At the GGA-PBEsol level, Ga substituting for Ge in BaAl2Ge2 in I4/mmm (1 in 10) shows a DOS within ~0.4 eV of EF of 0.295 states/eV per atom. At the HSE level, a neutral Sc_{i} center in hexagonal Sc7P3 in P6_3mc (periodic cell with 40 atoms) shows a DOS within ~0.4 eV of EF of 0.582 states/eV per atom. At the GGA-PBEsol level, a neutral Va_{Au} center in trigonal AlAg7Au3 in P3 (periodic cell with 33 atoms) shows a DOS within ~0.4 eV of EF of 0.293 states/eV per atom. At the LDA level, a neutral Zn_{Mg} center (next to 8 Mg and 4 Zn) in monoclinic In2ZnMg5 in C2/m (periodic cell with 32 atoms) shows a DOS within ~0.4 eV of EF of 0.369 states/eV per atom.